Simulation summary

interstitial H near the interface of amorphous La2O3 on amorphous SiO2, 4.0 Å into the amorphous La2O3 from interface 1, bonded to 1 La + 1 O at charge +1, bonded to 3 La at charge -1 by DFT-HSE06 (remark: one site in one model; a metastable level; the H stays a proton, with its electrons on the stack's own atoms; a charge may be bound only by the small cell; this method missed its lab check) → charge transition level above the a-La₂O₃ VBM for 0 → +1, at the fixed geometry of the initial charge state 2.97 eV, lattice relaxation energy following the vertical 0 → +1 transition 1.15 eV, ΔQ (+1/0) 5.0 amu^½ Å